Computed values

Within LAK on r2SCAN geometries, an O atom (bonded to 1 Ga and 3 Zn; 3.10 Å from the defect) at interstitial H (charge +1; as a hydroxyl; nearest metals Zn at 2.5 Å, Zn at 2.5 Å, In at 2.6 Å, Zn at 2.7 Å and Ga at 3.1 Å) in amorphous InGaZnO4 (remark: such values missed their lab check; a learned potential made the glass; includes a lasting rearrangement of the glass) is found to have a C_Q (e²qQ/h) of ¹⁷O of 2.40 MHz.

A C atom (in C6H19N3Si; bonded to 3 H and N; one of 6 alike) of reacted SiH(NMe2)3 (rearranged) on Ir(111) with a quarter monolayer of O adsorbed at fcc hollows in a (2×2) pattern (surface concentration Γ = 0.98 nm⁻²) was studied in r2SCAN+rVV10 (remark: other products may be lower), where its minimum bond distance r_min(C–H) equals 1.09 Å, its maximum bond distance r_max(C–H) equals 1.10 Å, its internuclear distance of the carbon-nitrogen bond equals 1.48 Å and its vertical distance above the highest heavy atom of the adsorbate-free surface equals 1.7 Å.

Mn substituting for Mo at a ⟨100⟩ edge dislocation in molybdenum in Im-3m, no. 229 (⟨100⟩(011) slip system, dislocation line along ⟨011⟩, one defect every 8.9 Å along the dislocation) was studied in RPBE on PBEsol geometries (remark: the same calculation in r2SCAN missed its lab check in other metals), where its binding energy to the dislocation (positive = attractive) equals 1.26 eV.

Within optB88-vdW//rev-vdW-DF2, N/Ti-terminated TiN(100) with adsorbed Ti(HI)NI₃ (remark: the same calculation in rev-vdW-DF2 missed its lab check) is found to have a formation energy taking Ti(s), HI(g), NH₃(g) and H₂(g) as the reference states of -7.37 eV.

The H interstitial paired with the H interstitial in baddeleyite (zirconia) (charge +1, spin 1/2, about C1 symmetry, nucleus: Zr with 7 O at 2.04 to 2.32 Å, 4.0 Å from the atom with the most spin) was studied in HSE06 (remark: not checked against measurements; this charge is never the stable one), where its ⁹¹Zr nuclear quadrupole coupling constant (NQCC) equals -28.2 MHz and its EFG asymmetry parameter η equals 0.56.

A C atom (bonded to 2 H, C and Ga; one of 3 alike) of intact adsorbed GaEt3 on amorphous Si₃N₄ with areal densities of 4.3 × 10¹⁴ NH₂/cm² and 4.3 × 10¹⁴ NH/cm² (surface concentration Γ = 0.86 nm⁻²) was studied in r2SCAN ΔSCF on r2SCAN+rVV10 geometries (remark: not checked against measurements; one small patch, and a learned potential made the glass; the surface is metastable, as it has a lower form), where its core-level C 1s binding-energy shift (relative to C bonded to 2 H, C and Ga in gaseous GaEt3) equals -2.15 eV, its initial-state part of the C 1s shift (relative to C bonded to 2 H, C and Ga in gaseous GaEt3) equals -1.03 eV and its final-state (screening) part of the C 1s shift (relative to C bonded to 2 H, C and Ga in gaseous GaEt3) equals -1.12 eV.

The reaction [C6H4N3]* + Hf(NMe2)4 → NMe2* + [C6H4N3]Hf(NMe2)3* (Hf(NMe2)4 = tetrakis(dimethylamido)hafnium) at a full inhibitor layer of benzotriazole (bound by benzotriazole → C6H4N3* + ½ H2; 4.7 per nm²), less one molecule per cell, on Cu(111) (clean surface) (1.48 nm² slab cell, gas phase at 10 Pa) was studied in transition-state theory on r2SCAN+rVV10 (remark: not checked against measurements; an unconfirmed saddle; the product can fall back, so it assumes a further step that takes 1 s; with estimated vibrations), where its common logarithm of the net per-site reaction rate in s⁻¹ at 150 °C, competition from other reactions ignored equals -27.0, its common logarithm of the net per-site reaction rate in s⁻¹ at 250 °C, competition from other reactions ignored equals -25.4 and its common logarithm of the net per-site reaction rate in s⁻¹ at 350 °C, competition from other reactions ignored equals -24.2.

Within HSE06 + one-dimensional multiphonon theory, interstitial Ti in monoclinic HfO2 in P21/c (net spin 1 μB at charge +1 and 0 μB at charge 0) (remark: the spin is unsure; near or past the s-wave limit, so it only shows fast capture; such values missed their lab check badly, and real capture can be far faster) is found to have an electron trapping cross-section at 300 K, direct multiphonon mechanism, trap charge +1 before capture of 8.6e-13 cm², an electron trapping cross-section at 150 K, direct multiphonon mechanism, trap charge +1 before capture of 1.8e-12 cm², an electron trapping cross-section at 450 K, direct multiphonon mechanism, trap charge +1 before capture of 5.2e-13 cm², a direct multiphonon rate coefficient for electron capture at T = 300 K into the defect with initial charge q = +1 of 8e-06 cm³/s and an activation energy of the electron capture cross-section near 300 K, charge state +1 of -0.03 eV.

The reaction Si-O + NH3 → Si-NH2 + H-O of one molecule with one Si-O bond in amorphous SiOCN with 11% H (modelled as Si40O40N18C10H14) (at one 1.63 Å bond picked as typical, with the attacked Si bonded to 1 O, 2 N and 1 C, and the leaving O to 2 Si at an angle of 114° to the bond, at the transition state) was studied in r2SCAN+rVV10 (remark: the glass is a bond-switching model), where its imaginary wavenumber ν̃‡ with the spectator glass atoms fixed equals 444 1/cm, its r(Si_attacked–O_leaving) equals 2.32 Å, its interatomic distance from the attacked Si center to the N of the reacting molecule equals 1.85 Å, its distance between the N of the molecule and the transferred H equals 1.23 Å and its d(O_leaving–H_transferred) equals 1.18 Å.

Within r2SCAN with semicore states, an O atom (bonded to 2 In, 1 Ga and 1 Zn at 1.86 to 2.35 Å) in amorphous In-Ga-Zn oxide (In:Ga:Zn = 2:1:3) (defect-free, quenched sample 1) (remark: such values missed their lab check; a learned potential made the glass) is found to have a C_Q (e²qQ/h) of ¹⁷O of -3.33 MHz.

The band of the rock of CH3 bonded to C (mixed with the C-C stretch of CH3 bonded to C; N-C stretch of CH2 bonded to C and N; the 3rd highest in wavenumber of 4 such; 3 modes per cell) at the reacting site after the step Hf(NEtMe)4 → Hf(NEtMe)3* + NEtMe* on bare α-quartz SiO2(0001), closed by siloxane bridges (1.4 nm² surface cell) was studied in r2SCAN+rVV10 (remark: such values missed their lab check in r2SCAN+rVV10; the product may have lower forms), where its position of the band's lowest-lying mode in the harmonic approximation equals 882 1/cm and its highest harmonic frequency in the band equals 893 1/cm.

The intrinsic stacking fault (ISF) on (111) in gold in Fm-3m, no. 225 was studied in PBEsol on r2SCAN geometries, where its planar fault energy equals 32.4 mJ/m².

Within LDA + Kubo-Greenwood on PBEsol geometries, randomly distributed B interstitials in ruthenium in P6₃/mmc, no. 194 (mean over directions with stationary atoms, 12.0 defects for every 100 sites of the host lattice) (remark: not checked against measurements) is found to have a residual resistivity ρ0 of 38.9 uOhm cm and a residual resistivity per unit defect concentration of 3.2 μΩ cm per % of sites.

Within RPBE//rev-vdW-DF2, the reaction Rh(cod)* + O* → Rh(cyclo[CCH2CH2CHCHCH2CH2CH])* + OH* on Rh(211) (cod: 1,5-cyclooctadiene) is found to have an E_act vs. separately adsorbed reactants of 1.38 eV.

Within optB88-vdW//r2SCAN+rVV10, the reaction CHO2* + H* → H2 + CO2* at a full inhibitor layer of HCOOH (bound by HCOOH + OH* → CHO2* + H2O; 4.5 per nm²) on OH-terminated amorphous Al₂O₃ (7.2 OH nm⁻²) (surface cell area 1.11 nm²) (remark: r2SCAN+rVV10 missed its lab check on layers' densities and losses; one patch of a glass that a learned potential made; the initial surface has a lower form; the slab has a lower form) is found to have an activation energy Ea of 1.78 eV.

Within transition-state theory on r2SCAN+rVV10, the reaction Si-OH + HF → Si-F + H2O of one molecule with one Si-OH bond in amorphous SiO2 with one OH group to six Si (modelled as Si36O75H6) (at one 1.62 Å bond picked for a low transition state, with the attacked Si bonded to 4 O, and the leaving O to 1 H and 1 Si at an angle of 122° to the bond) (remark: not checked against measurements; the glass is a bond-switching model; may be several orders of magnitude too high; the highest of 2 saddles; counted from a lower form of the glass; no tunnelling or back reaction) is found to have a log10 of the reaction rate per bond in s⁻¹ at 25 °C, in equilibrium with the gas at 1 bar of -3.1.

t-BaTiO₃(001) (space group P4mm) between VN(001) electrodes in short circuit (17 cation planes thick, ending in BaO, rock-salt VN strained to fit the film, abrupt single-domain model) was studied in r2SCAN+rVV10 (remark: this method missed its lab check; carriers spilled into the film in r2SCAN+rVV10, so barriers and fields reflect a pinned band edge, not the interface; includes any change in the interface's bonding), where its n-type Schottky barrier for P away from the electrode relative to P toward it equals -0.47 eV, its change in electron barrier height on polarisation reversal (away from the electrode minus towards it, rescaled to a thick film) equals -0.41 eV and its effective interfacial screening length equals -0.053 Å.

Within LDA on r2SCAN+rVV10 geometries, a P4mm PbTiO₃(001) slab between two SrO-terminated SrIrO₃(001) electrodes held at the same potential (17 cation layers, TiO₂-terminated, cubic perovskite SrIrO₃ strained to match the film, abrupt interfaces, single domain) (remark: the same calculation in r2SCAN+rVV10 missed its lab check; carriers spilled into the film in r2SCAN+rVV10, so barriers and fields reflect a pinned band edge, not the interface; includes any change in the interface's bonding) is found to have an n-type Schottky barrier for P away from the electrode relative to P toward it of 1.21 eV.

The removal of one surface atom as SiCl2(g) on (2×1)-reconstructed Si(100) with one H on every dimer atom after H→Cl exchange of 3.4 per nm² (1.18 nm² supercell) was studied in r2SCAN+rVV10 (remark: not checked against measurements; an upper bound), where its E_rem, lowest value among the sites found, any ligands sourced from the surface equals 5.72 eV.

The reaction GeCl4(g) → GeCl3* + Cl* (dissociative adsorption) at neighbouring atoms of two dimers in one row (bare Ge and bare Ge) on otherwise H-covered Si(001) with a (2×1) reconstruction (2.36 nm² supercell) was studied in transition-state theory on rev-vdW-DF2//r2SCAN+rVV10 (remark: r2SCAN+rVV10 missed its lab check on barriers; a lower path may exist; its electronic state is in doubt), where its log10 r (r in s⁻¹ per free site), from the gas phase at 1 Torr and 400 °C equals 3.5, its log10 r (r in s⁻¹ per free site), from the gas phase at 1 Torr and 600 °C equals 3.2, its log10 r (r in s⁻¹ per free site), from the gas phase at 1 Torr and 800 °C equals 3.0, its log10 r (r in s⁻¹ per free site), from the gas phase at 1 Torr and 1000 °C equals 3.0, its log10[k(400 °C)/s⁻¹], starting from the adsorbed state equals 12.0 and its log10[k(600 °C)/s⁻¹], starting from the adsorbed state equals 12.1.

Within scalar-relativistic LDA, a single gas-phase pair of neutral Se and Rh atoms (vs. Ecm, classical scattering on the repulsive part of V(r), lowest state found) (remark: not checked against measurements) is found to have a momentum-transfer cross section at 100 eV of 4.35 Å², a momentum-transfer cross section at 300 eV of 2.88 Å², a momentum-transfer cross section at 1000 eV of 1.58 Å² and a momentum-transfer cross section at 3000 eV of 0.835 Å².

Within PBEsol, the band of the bend of GeH bonded to three Ge (the lower in wavenumber of 2 such; one mode per cell) at the reacting site after the step O-H* + Hf(NMe2)4 → O-Hf(NMe2)3* + HNMe2 on Ge(100)-2×1 saturated with one OH and one H per dimer (OH groups aligned on one side of the row) (1.3 nm² surface cell) (remark: not checked against measurements; the product may have lower forms) is found to have an IR band intensity per simulation cell (electric field along the surface normal) of 1.1 km/mol.

An O atom (bonded to 1 H at 1.01 Å, 1 Ga at 1.90 Å and 1 In at 2.17 Å; bonded to the added H; 6.8 Å into the amorphous InGaZnO4 from the interface) at an O vacancy with added H (charge +3; 6.3 Å into the amorphous InGaZnO4 from the interface) in a stack of amorphous SiO₂ film on amorphous InGaZnO₄ was studied in PBEsol ΔSCF on HSE06 geometries (remark: atoms' shifts narrowly missed their lab check; one small model of the interface; includes a wider rearrangement of the stack; atoms move off their sites; the passivant doesn't stay bonded at the defect), where its core-level shift (CLS) of O 1s from its mean binding energy inside the pristine (defect-free) amorphous InGaZnO₄ equals 1.71 eV, its initial-state component of the O 1s binding-energy shift, referenced to the average peak position inside the pristine a-InGaZnO₄ equals 1.09 eV and its final-state term in ΔEB(O 1s), taking the interior mean of the defect-free amorphous InGaZnO₄ as zero equals 0.62 eV.

Within r2SCAN, an O atom (bonded to 1 In and 2 Ga at 1.86 to 2.23 Å) in a-InGaZnO (In:Ga:Zn = 1:4:1) (melt-quench model no. 1, without defects) (remark: such values missed their lab check; a learned potential made the glass; the sign means little, as η is near 1) is found to have a C_Q (e²qQ/h) of ¹⁷O of -2.17 MHz and an EFG asymmetry parameter η of 0.95.